DFT results

Formula	System	Functional	Remark	Result
aqueous H₂O₂/F⁻ oxidation of the Si-C bond in Si(OH)F₂-CH₃ (a SiCOH low-k cluster model)	3 extra waters included explicitly, relative to the preassociated etchant at 1 M, multistep oxidation path	ωB97M-V/SMD//B3LYP-D4	this method missed its lab check	electronic energy of the reactant complex relative to the separated reactants -41.6 kJ/mol; electronic energy of the first transition state relative to the separated reactants (Si-O forms and H transfer) -9.1 kJ/mol; electronic energy of the intermediate relative to the separated reactants (adduct) -12.6 kJ/mol; electronic energy of the product complex relative to the separated reactants -402.8 kJ/mol
OH⁻-induced rupture of the Ge–Ge bond in the model germanium cluster GeH(GeH₃)(OH)-GeH₃ in water with N(CH₃)₄⁺ present	associative reaction path, 1 M etchant as a preformed complex, 3 added explicit waters	ωB97M-V/SMD//B3LYP-D4	this method missed its lab check	electronic energy of the reactant complex relative to the separated reactants -58.0 kJ/mol; electronic energy of the first transition state relative to the separated reactants (Ge-O forms and H transfer) -23.2 kJ/mol; electronic energy of the first intermediate relative to the separated reactants (adduct) -43.2 kJ/mol; electronic energy of the second intermediate relative to the separated reactants (with the bond broken and a new group on the center) -20.2 kJ/mol; electronic energy of the third transition state relative to the separated reactants (H transfer) 22.5 kJ/mol; electronic energy of the product complex relative to the separated reactants -45.1 kJ/mol
the aqueous cleavage of the Si-C bond of Si(OH)3-CH2Si(OH)3 (a cluster model of SiC or SiCO) by HF	3 further explicit waters, etchant at 1 mol/L, associative path	ωB97M-V/SMD//B3LYP-D4	this method missed its lab check	electronic energy of the reactant complex relative to the separated reactants -49.9 kJ/mol; electronic energy of the first transition state relative to the separated reactants (Si-F forms and H transfer) -2.1 kJ/mol; electronic energy of the intermediate relative to the separated reactants (adduct) -18.1 kJ/mol; electronic energy of the second transition state relative to the separated reactants (Si-C breaks and 3 H transfers) 80.8 kJ/mol; electronic energy of the product complex relative to the separated reactants -158.0 kJ/mol
Al–N scission by 2 HF(aq) in the Al(OH)₂(H₂O)-NHAl(OH)₂(H₂O) cluster representing AlN	microsolvated by 3 additional H2O, c(preassociated etchant) = 1 mol/L, entering ligand first adds to the metal center	ωB97M-V/SMD//B3LYP-D4	this method missed its lab check; includes the metal's uptake of water; the metal may hold too few waters; forms with a further bridge, which can be much lower, were left out	electronic energy of the reactant complex relative to the separated reactants -133.5 kJ/mol; electronic energy of the first transition state relative to the separated reactants (Al-F forms) -112.2 kJ/mol; electronic energy of the first intermediate relative to the separated reactants (with the bond whole and a new group other than water on the metal) -177.6 kJ/mol; electronic energy of the second transition state relative to the separated reactants (Al-F forms) -147.6 kJ/mol; electronic energy of the product complex relative to the separated reactants -236.2 kJ/mol
reaction Si(OH)₃-SiH₂SiH₃ + H2O (Si-Si cleavage, aqueous, Si cluster model)	pure water, 3 explicit water molecules added, via the associative pathway	ωB97M-V/SMD//B3LYP-D4	this method missed its lab check	electronic energy of the reactant complex relative to the separated reactants -44.1 kJ/mol; electronic energy of the first transition state relative to the separated reactants (Si-O forms) -1.1 kJ/mol; electronic energy of the first intermediate relative to the separated reactants (adduct) -4.3 kJ/mol; electronic energy of the second transition state relative to the separated reactants (Si-Si breaks and H transfer) 33.6 kJ/mol; electronic energy of the second intermediate relative to the separated reactants (with the bond broken and a new group on the center) 9.2 kJ/mol; electronic energy of the third transition state relative to the separated reactants (2 H transfers) 21.8 kJ/mol
SiH₂F-SiH₃ + H₂O₂ + F⁻ in water, oxidation at the Si-Si bond (cluster model of silicon)	3 extra waters included explicitly, relative to the preassociated etchant at 1 M, multistep oxidation path	ωB97M-V/SMD//B3LYP-D4	this method missed its lab check	electronic energy of the reactant complex relative to the separated reactants -32.4 kJ/mol; electronic energy of the intermediate relative to the separated reactants (adduct) -34.0 kJ/mol; electronic energy of the second transition state relative to the separated reactants (Si-O forms, Si-Si breaks, O-O breaks and 2 H transfers) 13.1 kJ/mol; electronic energy of the product complex relative to the separated reactants -605.8 kJ/mol
aqueous Si(GeH₃)(OH)₂-GeH₃ + HF reaction (Si–Ge cleavage, SiGe cluster model)	no additional explicit waters, 1 M etchant, direct pathway without adduct formation	ωB97M-V/SMD//B3LYP-D4	this method missed its lab check	electronic energy of the reactant complex relative to the separated reactants -29.9 kJ/mol; electronic energy of the transition state relative to the separated reactants (Si-F forms, Si-Ge breaks and H transfer) 126.3 kJ/mol; electronic energy of the product complex relative to the separated reactants -152.2 kJ/mol
the aqueous cleavage of the Mo-O bond of MoO2(OH)-OMoO2OH (a cluster model of MoO3) by H3PO4	4 further explicit waters, etchant at 1 mol/L, a path on which the metal first binds the new group	ωB97M-V/SMD//B3LYP-D4	this method missed its lab check; includes the metal's uptake of water; the metal may hold too few waters; forms with a further bridge, which can be much lower, were left out	electronic energy of the reactant complex relative to the separated reactants -71.0 kJ/mol; electronic energy of the first transition state relative to the separated reactants (Mo-O forms) -69.2 kJ/mol; electronic energy of the first intermediate relative to the separated reactants (with the bond whole and a new group other than water on the metal) -98.8 kJ/mol; electronic energy of the second transition state relative to the separated reactants (H transfer) -57.5 kJ/mol; electronic energy of the second intermediate relative to the separated reactants (with the bond whole and a new group other than water on the metal) -74.8 kJ/mol; electronic energy of the third transition state relative to the separated reactants (Mo-O breaks) -48.0 kJ/mol
Si-Ge bond breaking by HF₂⁻(aq) in SiGe modeled as a SiF₃-Ge(GeH₃)₃ cluster	3 extra explicit H2O, [etchant] = 1 M, associative pathway	ωB97M-V/SMD//B3LYP-D4	this method missed its lab check	electronic energy of the reactant complex relative to the separated reactants -41.9 kJ/mol; electronic energy of the first intermediate relative to the separated reactants (adduct) -80.1 kJ/mol; electronic energy of the second transition state relative to the separated reactants (Si-F forms and H transfer) -63.3 kJ/mol; electronic energy of the second intermediate relative to the separated reactants (adduct) -94.7 kJ/mol; electronic energy of the third intermediate relative to the separated reactants (with the bond broken and a new group on the center) -82.1 kJ/mol; electronic energy of the fourth transition state relative to the separated reactants (H transfer) -73.1 kJ/mol
Ge(GeH₃)₃-GeH₃ + F⁻ + NH₄⁺ in water, Ge-Ge bond cleavage (cluster model of germanium)	direct reaction with 1 M pre-associated etchant without forming an adduct, 3 extra explicit solvent waters	ωB97M-V/SMD//B3LYP-D4	this method missed its lab check	electronic energy of the reactant complex relative to the separated reactants -34.0 kJ/mol; electronic energy of the intermediate relative to the separated reactants (with the bond broken and a new group on the center) 90.6 kJ/mol; electronic energy of the second transition state relative to the separated reactants (H transfer) 131.4 kJ/mol; electronic energy of the product complex relative to the separated reactants 29.4 kJ/mol
aqueous Al(OH)F(H₂O)-NHAl(OH)₂(H₂O) + HCl reaction (Al–N cleavage, AlN cluster model)	microsolvated by 3 additional H2O, c(preassociated etchant) = 1 mol/L, entering ligand first adds to the metal center	ωB97M-V/SMD//B3LYP-D4	this method missed its lab check; includes the metal's uptake of water; the metal may hold too few waters; forms with a further bridge, which can be much lower, were left out	electronic energy of the reactant complex relative to the separated reactants -136.7 kJ/mol; electronic energy of the first transition state relative to the separated reactants (Al-Cl forms) -88.5 kJ/mol; electronic energy of the intermediate relative to the separated reactants (with the bond whole and a new group other than water on the metal) -113.1 kJ/mol; electronic energy of the second transition state relative to the separated reactants (Al-N breaks and H transfer) -41.0 kJ/mol; electronic energy of the product complex relative to the separated reactants -155.5 kJ/mol
Si–Ge bond oxidation reaction between SiH(GeH₃)(OH)-GeH₃ (cluster representation of SiGe) and the aqueous H₂O₂/HCl system	3 extra waters included explicitly, relative to the preassociated etchant at 1 M, multistep oxidation path	ωB97M-V/SMD//B3LYP-D4	this method missed its lab check	electronic energy of the reactant complex relative to the separated reactants -42.6 kJ/mol; electronic energy of the first transition state relative to the separated reactants (Si-O forms and H transfer) -5.1 kJ/mol; electronic energy of the intermediate relative to the separated reactants (adduct) -13.1 kJ/mol; electronic energy of the second transition state relative to the separated reactants (Ge-O forms, Si-Ge breaks, O-O breaks and H transfer) 37.0 kJ/mol; electronic energy of the product complex relative to the separated reactants -514.8 kJ/mol
the aqueous oxidation of the Si-Ge bond of SiH2(GeH3)-GeH3 (a cluster model of SiGe) by HO2⁻	no further explicit waters, etchant at 1 mol/L, multistep oxidation	ωB97M-V/SMD//B3LYP-D4	this method missed its lab check; with so few waters the separated reactants lie too high, so the etchant seems too reactive	electronic energy of the reactant complex relative to the separated reactants -11.9 kJ/mol; electronic energy of the intermediate relative to the separated reactants (adduct) -55.4 kJ/mol; electronic energy of the second transition state relative to the separated reactants (Ge-O forms, Si-Ge breaks and O-O breaks) -20.2 kJ/mol; electronic energy of the product complex relative to the separated reactants -473.1 kJ/mol
reaction SiH(SiH₃)₂-SiH₃ + H2O (Si-Si cleavage, aqueous, Si cluster model)	direct mechanism in pure water, no adduct, 2 extra explicit H2O	ωB97M-V/SMD//B3LYP-D4	this method missed its lab check	electronic energy of the reactant complex relative to the separated reactants -19.0 kJ/mol; electronic energy of the transition state relative to the separated reactants (Si-O forms, Si-Si breaks and H transfer) 106.9 kJ/mol; electronic energy of the product complex relative to the separated reactants -72.1 kJ/mol
the aqueous cleavage of the Al-N bond of AlF2(H2O)-NHAl(OH)2(H2O) (a cluster model of AlN) by HF2⁻	3 further explicit waters, etchant at 1 mol/L, a path on which the metal first binds the new group	ωB97M-V/SMD//B3LYP-D4	this method missed its lab check; includes the metal's uptake of water; the metal may hold too few waters; forms with a further bridge, which can be much lower, were left out	electronic energy of the reactant complex relative to the separated reactants -102.6 kJ/mol; electronic energy of the first transition state relative to the separated reactants (Al-F forms) -86.7 kJ/mol; electronic energy of the first intermediate relative to the separated reactants (with the bond whole and a new group other than water on the metal) -115.6 kJ/mol; electronic energy of the second transition state relative to the separated reactants (Al-F forms) -99.6 kJ/mol; electronic energy of the second intermediate relative to the separated reactants (with the bond whole and a new group other than water on the metal) -151.7 kJ/mol; electronic energy of the third transition state relative to the separated reactants (Al-N breaks) -107.0 kJ/mol
H₃PO₄-mediated hydrolytic cleavage of the Si–H bond of SiH₃-H in water	1 M etchant, +3 explicit H2O, direct reaction, no adduct formed	ωB97M-V/SMD//B3LYP-D4	this method missed its lab check	electronic energy of the reactant complex relative to the separated reactants -11.4 kJ/mol; electronic energy of the transition state relative to the separated reactants (Si-O forms, Si-H breaks and 4 H transfers) 88.3 kJ/mol; electronic energy of the product complex relative to the separated reactants -52.6 kJ/mol
aqueous SiH(GeH₃)₂-OH + HF reaction (Si–O cleavage, SiGe cluster model)	3 extra explicit H2O, [etchant] = 1 M, associative pathway	ωB97M-V/SMD//B3LYP-D4	this method missed its lab check	electronic energy of the reactant complex relative to the separated reactants -37.6 kJ/mol; electronic energy of the first transition state relative to the separated reactants (Si-F forms and 2 H transfers) 2.7 kJ/mol; electronic energy of the intermediate relative to the separated reactants (adduct) -7.1 kJ/mol; electronic energy of the second transition state relative to the separated reactants (Si-O breaks and 2 H transfers) -1.1 kJ/mol; electronic energy of the product complex relative to the separated reactants -49.3 kJ/mol
the aqueous cleavage of the Si-N bond of SiF3-NHCH3 (a cluster model of SiCN) by water (helped by H3PO4)	3 further explicit waters, etchant at 1 mol/L, associative path	ωB97M-V/SMD//B3LYP-D4	this method missed its lab check	electronic energy of the reactant complex relative to the separated reactants -28.8 kJ/mol; electronic energy of the first intermediate relative to the separated reactants (adduct) -52.2 kJ/mol; electronic energy of the second transition state relative to the separated reactants (2 H transfers) -41.6 kJ/mol; electronic energy of the second intermediate relative to the separated reactants (adduct) -122.7 kJ/mol; electronic energy of the third transition state relative to the separated reactants (Si-O forms) -98.3 kJ/mol; electronic energy of the third intermediate relative to the separated reactants (adduct) -150.2 kJ/mol
H₂O₂-mediated oxidation of the SiGe model compound SiH(GeH₃)(OH)–H at the Si–H bond in water	stepwise oxidative pathway, 1 M etchant, 3 added explicit waters	ωB97M-V/SMD//B3LYP-D4	this method missed its lab check	electronic energy of the reactant complex relative to the separated reactants -35.4 kJ/mol; electronic energy of the first transition state relative to the separated reactants (Si-O forms and 2 H transfers) 23.8 kJ/mol; electronic energy of the intermediate relative to the separated reactants (adduct) 22.0 kJ/mol; electronic energy of the second transition state relative to the separated reactants (H-O forms, Si-H breaks, O-O breaks and H transfer) 66.5 kJ/mol; electronic energy of the product complex relative to the separated reactants -490.2 kJ/mol
aqueous cleavage of the Si-O bond of Si(OH)3-OC(O)CH3 (a cluster model of deposited SiO2) by water	pure water, 3 explicit water molecules added, via the associative pathway	ωB97M-V/SMD//B3LYP-D4	this method missed its lab check	electronic energy of the reactant complex relative to the separated reactants -42.5 kJ/mol; electronic energy of the first transition state relative to the separated reactants (Si-O forms) -21.5 kJ/mol; electronic energy of the intermediate relative to the separated reactants (adduct) -30.8 kJ/mol; electronic energy of the product complex relative to the separated reactants -62.7 kJ/mol
H₂PO₄⁻-induced splitting of the Si–N bond of the water-solvated silicon nitride cluster Si(NH₂)(OH)₂-NHSiH₃	3 extra explicit H2O, [etchant] = 1 M, associative pathway	ωB97M-V/SMD//B3LYP-D4	this method missed its lab check	electronic energy of the reactant complex relative to the separated reactants -61.7 kJ/mol; electronic energy of the first transition state relative to the separated reactants (Si-O forms) -52.6 kJ/mol; electronic energy of the first intermediate relative to the separated reactants (adduct) -108.0 kJ/mol; electronic energy of the second transition state relative to the separated reactants (H transfer) -66.0 kJ/mol; electronic energy of the second intermediate relative to the separated reactants (adduct) -84.2 kJ/mol; electronic energy of the third transition state relative to the separated reactants (Si-N breaks) -66.1 kJ/mol
OH⁻-mediated scission of the Ge–O bond of the SiGe cluster model GeH(SiH₃)₂-OH in water	3 extra explicit H2O, [etchant] = 1 M, associative pathway	ωB97M-V/SMD//B3LYP-D4	this method missed its lab check	electronic energy of the reactant complex relative to the separated reactants -48.3 kJ/mol; electronic energy of the first transition state relative to the separated reactants (Ge-O forms and H transfer) -23.8 kJ/mol; electronic energy of the intermediate relative to the separated reactants (adduct) -41.0 kJ/mol; electronic energy of the second transition state relative to the separated reactants (Ge-O breaks and H transfer) -23.4 kJ/mol; electronic energy of the product complex relative to the separated reactants -49.2 kJ/mol
aqueous Si(SiH₃)₃-H + H2O reaction (Si-H cleavage, Si cluster model)	pure water, 4 explicit water molecules added, via the associative pathway	ωB97M-V/SMD//B3LYP-D4	this method missed its lab check	electronic energy of the reactant complex relative to the separated reactants -22.8 kJ/mol; electronic energy of the first transition state relative to the separated reactants (Si-O forms and 2 H transfers) 72.1 kJ/mol; electronic energy of the intermediate relative to the separated reactants (adduct) 65.1 kJ/mol; electronic energy of the second transition state relative to the separated reactants (Si-H breaks and 2 H transfers) 84.5 kJ/mol; electronic energy of the product complex relative to the separated reactants -42.2 kJ/mol
Ge-Si bond breaking by F⁻(aq) in SiGe modeled as a Ge(OH)F₂-SiH₃ cluster	3 extra explicit H2O, [etchant] = 1 M, associative pathway	ωB97M-V/SMD//B3LYP-D4	this method missed its lab check	electronic energy of the reactant complex relative to the separated reactants -56.0 kJ/mol; electronic energy of the intermediate relative to the separated reactants (adduct) -80.2 kJ/mol; electronic energy of the second transition state relative to the separated reactants (Ge-O forms, Ge-Si breaks and H transfer) 82.0 kJ/mol; electronic energy of the product complex relative to the separated reactants -98.6 kJ/mol